Computed values

Q: What does r2SCAN meta-GGA give for GaIrHf2 (#11)?
A: The principal component of the electric field gradient at the gallium site is 10.0 ×10²¹ V/m², the ηQ(Ga) is 0.23, the size of the Ga NMR quadrupolar coupling CQ is 41.5 MHz and the highest nuclear quadrupole resonance frequency of gallium is 20.9 MHz.

Q: What does r²SCAN+rVV10 give for C14H16B2FeO4 (C2/m)?
A: The principal component of the electric field gradient at the iron site is 11.2 ×10²¹ V/m², the ηQ(Fe) is 0.29, the principal component of the electric field gradient at the boron site is 2.81 ×10²¹ V/m², the ηQ(B) is 0.59, the size of the B NMR quadrupolar coupling CQ is 2.76 MHz and the highest nuclear quadrupole resonance frequency of boron is 1.46 MHz.

Task: estimate the r²SCAN+U result for Ba6Y2Co4O15 (P2/c).
Answer: principal component of the electric field gradient at the yttrium site 5.45 ×10²¹ V/m² and ηQ(Y) 0.85

Q: What does r2SCAN meta-GGA give for SrLuIO6 (P-31c)?
A: The principal component of the electric field gradient at the strontium site is -0.92 ×10²¹ V/m², the ηQ(Sr) is 0.00, the size of the Sr NMR quadrupolar coupling CQ is 6.81 MHz, the highest nuclear quadrupole resonance frequency of strontium is 1.13 MHz, the principal component of the electric field gradient at the lutetium site is 23.4 ×10²¹ V/m² and the ηQ(Lu) is 0.00.

Task: estimate the r2SCAN meta-GGA result for Ba2Ca3Zn2 (Cmmm).
Answer: principal component of the electric field gradient at the barium site -3.11 ×10²¹ V/m², ηQ(Ba) 0.90, size of the Ba NMR quadrupolar coupling CQ 17.7 MHz, highest nuclear quadrupole resonance frequency of barium 9.99 MHz, principal component of the electric field gradient at the zinc site -0.35 ×10²¹ V/m² and ηQ(Zn) 0.58

Q: What does r²SCAN+U give for Ra2MnB6O12 (R-3)?
A: The principal component of the electric field gradient at the boron site is 2.54 ×10²¹ V/m², the ηQ(B) is 0.67, the size of the B NMR quadrupolar coupling CQ is 2.50 MHz and the highest nuclear quadrupole resonance frequency of boron is 1.34 MHz.

Q: What does r2SCAN meta-GGA give for YSc2RhAl3Si2 (Amm2)?
A: The principal component of the electric field gradient at the yttrium site is 2.93 ×10²¹ V/m², the ηQ(Y) is 0.37, the principal component of the electric field gradient at the scandium site is 1.36 ×10²¹ V/m², the ηQ(Sc) is 0.74, the size of the Sc NMR quadrupolar coupling CQ is 7.21 MHz and the highest nuclear quadrupole resonance frequency of scandium is 1.46 MHz.

Task: estimate the r2SCAN meta-GGA result for Ga5CuRh4 (#123).
Answer: principal component of the electric field gradient at the copper site -1.07 ×10²¹ V/m², ηQ(Cu) 0.00, size of the Cu NMR quadrupolar coupling CQ 5.68 MHz and highest nuclear quadrupole resonance frequency of copper 2.84 MHz

Q: What does r²SCAN+rVV10 give for InFr3As2 (#72)?
A: The principal component of the electric field gradient at the indium site is -1.75 ×10²¹ V/m², the ηQ(In) is 0.50, the size of the In NMR quadrupolar coupling CQ is 32.7 MHz, the highest nuclear quadrupole resonance frequency of indium is 5.34 MHz, the principal component of the electric field gradient at the arsenic site is -16.0 ×10²¹ V/m² and the ηQ(As) is 0.23.

Task: estimate the r2SCAN meta-GGA result for ordered Hf0.5Zr0.5As (#186).
Answer: principal component of the electric field gradient at the hafnium site -8.11 ×10²¹ V/m², ηQ(Hf) 0.00, size of the Hf NMR quadrupolar coupling CQ 661 MHz, highest nuclear quadrupole resonance frequency of hafnium 142 MHz, principal component of the electric field gradient at the zirconium site -3.18 ×10²¹ V/m² and ηQ(Zr) 0.00

Q: What does r2SCAN meta-GGA give for Al3CuMg3Si2 (#189)?
A: The principal component of the electric field gradient at the silicon site is -1.15 ×10²¹ V/m² and the ηQ(Si) is 0.00.

Task: estimate the r2SCAN meta-GGA result for Rh2Co3La8 (#12).
Answer: principal component of the electric field gradient at the rhodium site 3.40 ×10²¹ V/m² and ηQ(Rh) 0.77

Q: What does r2SCAN meta-GGA give for Sn3GaSr4 (#25)?
A: The principal component of the electric field gradient at the gallium site is 2.70 ×10²¹ V/m², the ηQ(Ga) is 0.17, the size of the Ga NMR quadrupolar coupling CQ is 11.2 MHz and the highest nuclear quadrupole resonance frequency of gallium is 5.62 MHz.

Q: What does r2SCAN meta-GGA give for SrPtGa2 (Cmcm)?
A: The principal component of the electric field gradient at the strontium site is 2.85 ×10²¹ V/m², the ηQ(Sr) is 0.20, the size of the Sr NMR quadrupolar coupling CQ is 21.0 MHz and the highest nuclear quadrupole resonance frequency of strontium is 3.49 MHz.

Q: What does r2SCAN meta-GGA give for La3NiRu (Pmmn)?
A: The principal component of the electric field gradient at the nickel site is 3.88 ×10²¹ V/m², the ηQ(Ni) is 0.72, the size of the Ni NMR quadrupolar coupling CQ is 15.2 MHz, the highest nuclear quadrupole resonance frequency of nickel is 8.22 MHz, the principal component of the electric field gradient at the ruthenium site is 4.17 ×10²¹ V/m² and the ηQ(Ru) is 0.24.

Q: What does r2SCAN meta-GGA give for NbPt5 (Cmmm)?
A: The principal component of the electric field gradient at the niobium site is -1.92 ×10²¹ V/m², the ηQ(Nb) is 0.32, the size of the Nb NMR quadrupolar coupling CQ is 14.9 MHz and the highest nuclear quadrupole resonance frequency of niobium is 2.46 MHz.

Q: What does r2SCAN meta-GGA give for xenotime-type EuAsO4?
A: The principal component of the electric field gradient at the arsenic site is -3.61 ×10²¹ V/m², the ηQ(As) is 0.13, the size of the As NMR quadrupolar coupling CQ is 27.2 MHz, the highest nuclear quadrupole resonance frequency of arsenic is 13.6 MHz, the principal component of the electric field gradient at the oxygen site is 12.8 ×10²¹ V/m² and the ηQ(O) is 0.08.

Task: estimate the r2SCAN meta-GGA result for Cu2Pd3La3 (#63).
Answer: principal component of the electric field gradient at the copper site 5.15 ×10²¹ V/m², ηQ(Cu) 0.16, size of the Cu NMR quadrupolar coupling CQ 27.4 MHz and highest nuclear quadrupole resonance frequency of copper 13.8 MHz

Q: What does r2SCAN meta-GGA give for SrLa3Cu2O8 (Amm2)?
A: The principal component of the electric field gradient at the strontium site is -2.32 ×10²¹ V/m², the ηQ(Sr) is 0.10, the size of the Sr NMR quadrupolar coupling CQ is 17.1 MHz and the highest nuclear quadrupole resonance frequency of strontium is 2.85 MHz.

Q: What does r2SCAN meta-GGA give for ordered CaCu2As0.5P1.5 (#115)?
A: The principal component of the electric field gradient at the calcium site is 1.02 ×10²¹ V/m², the ηQ(Ca) is 0.03, the size of the Ca NMR quadrupolar coupling CQ is 1.01 MHz, the highest nuclear quadrupole resonance frequency of calcium is 0.216 MHz, the principal component of the electric field gradient at the arsenic site is -19.3 ×10²¹ V/m² and the ηQ(As) is 0.00.

Q: What does r2SCAN meta-GGA give for SrAg4As2 (P42/mnm)?
A: The principal component of the electric field gradient at the strontium site is -2.03 ×10²¹ V/m², the ηQ(Sr) is 0.59, the size of the Sr NMR quadrupolar coupling CQ is 15.0 MHz, the highest nuclear quadrupole resonance frequency of strontium is 2.43 MHz, the principal component of the electric field gradient at the silver site is 5.39 ×10²¹ V/m² and the ηQ(Ag) is 0.25.

Task: estimate the r2SCAN meta-GGA result for GaTi2B2 (#65).
Answer: principal component of the electric field gradient at the titanium site -1.17 ×10²¹ V/m², ηQ(Ti) 0.09, size of the Ti NMR quadrupolar coupling CQ 6.98 MHz, highest nuclear quadrupole resonance frequency of titanium 1.49 MHz, principal component of the electric field gradient at the gallium site 1.29 ×10²¹ V/m² and ηQ(Ga) 0.82

Q: What does r2SCAN meta-GGA give for GaAu6Mn2 (#136)?
A: The principal component of the electric field gradient at the manganese site is 0.78 ×10²¹ V/m², the ηQ(Mn) is 0.51, the size of the Mn NMR quadrupolar coupling CQ is 6.25 MHz, the highest nuclear quadrupole resonance frequency of manganese is 1.79 MHz, the principal component of the electric field gradient at the gallium site is -2.70 ×10²¹ V/m² and the ηQ(Ga) is 0.61.

Task: estimate the r2SCAN meta-GGA result for Y2Ir3CuGe4 (P-4m2).
Answer: principal component of the electric field gradient at the yttrium site 4.04 ×10²¹ V/m², ηQ(Y) 0.47, principal component of the electric field gradient at the copper site 3.47 ×10²¹ V/m², ηQ(Cu) 0.00, size of the Cu NMR quadrupolar coupling CQ 18.5 MHz and highest nuclear quadrupole resonance frequency of copper 9.23 MHz

Task: estimate the r2SCAN meta-GGA result for Sn4GaPt3La2 (#115).
Answer: principal component of the electric field gradient at the lanthanum site -4.51 ×10²¹ V/m², ηQ(La) 0.87, size of the La NMR quadrupolar coupling CQ 22.5 MHz, highest nuclear quadrupole resonance frequency of lanthanum 4.43 MHz, principal component of the electric field gradient at the gallium site -8.66 ×10²¹ V/m² and ηQ(Ga) 0.00

Q: What does r²SCAN+U give for InMnO3 (#11)?
A: The principal component of the electric field gradient at the manganese site is 5.42 ×10²¹ V/m², the ηQ(Mn) is 0.28, the size of the Mn NMR quadrupolar coupling CQ is 43.2 MHz, the highest nuclear quadrupole resonance frequency of manganese is 12.8 MHz, the principal component of the electric field gradient at the indium site is 10.9 ×10²¹ V/m² and the ηQ(In) is 0.50.

Q: What does r2SCAN meta-GGA give for Na4VO5H (#62)?
A: The principal component of the electric field gradient at the vanadium site is 1.94 ×10²¹ V/m², the ηQ(V) is 0.17, the size of the V NMR quadrupolar coupling CQ is 2.44 MHz, the highest nuclear quadrupole resonance frequency of vanadium is 0.521 MHz, the principal component of the electric field gradient at the hydrogen site is 4.58 ×10²¹ V/m² and the ηQ(H) is 0.00.

Task: estimate the r²SCAN+U+rVV10 result for CoSiF6·6H2O (#2).
Answer: principal component of the electric field gradient at the cobalt site 10.8 ×10²¹ V/m², ηQ(Co) 0.11, size of the Co NMR quadrupolar coupling CQ 110 MHz, highest nuclear quadrupole resonance frequency of cobalt 23.4 MHz, principal component of the electric field gradient at the silicon site 0.097 ×10²¹ V/m² and ηQ(Si) 0.81

Task: estimate the r2SCAN meta-GGA result for MgY2Se3 (#139).
Answer: principal component of the electric field gradient at the yttrium site 2.88 ×10²¹ V/m², ηQ(Y) 0.00, principal component of the electric field gradient at the magnesium site -0.12 ×10²¹ V/m², ηQ(Mg) 0.00, size of the Mg NMR quadrupolar coupling CQ 0.576 MHz and highest nuclear quadrupole resonance frequency of magnesium 0.173 MHz

Task: estimate the r2SCAN meta-GGA result for V2Ti3As3 (#193).
Answer: principal component of the electric field gradient at the titanium site -1.74 ×10²¹ V/m², ηQ(Ti) 0.13, size of the Ti NMR quadrupolar coupling CQ 10.4 MHz, highest nuclear quadrupole resonance frequency of titanium 2.22 MHz, principal component of the electric field gradient at the vanadium site -2.25 ×10²¹ V/m² and ηQ(V) 0.00

Q: What does r2SCAN meta-GGA give for Pd2Ag3Au6 (C2/m)?
A: The principal component of the electric field gradient at the palladium site is -1.59 ×10²¹ V/m², the ηQ(Pd) is 0.79, the size of the Pd NMR quadrupolar coupling CQ is 25.4 MHz and the highest nuclear quadrupole resonance frequency of palladium is 6.95 MHz.

Task: estimate the r2SCAN meta-GGA result for BaPtZn (P63/mmc).
Answer: principal component of the electric field gradient at the barium site -9.32 ×10²¹ V/m², ηQ(Ba) 0.00, size of the Ba NMR quadrupolar coupling CQ 53.2 MHz, highest nuclear quadrupole resonance frequency of barium 26.6 MHz, principal component of the electric field gradient at the zinc site 9.42 ×10²¹ V/m² and ηQ(Zn) 0.00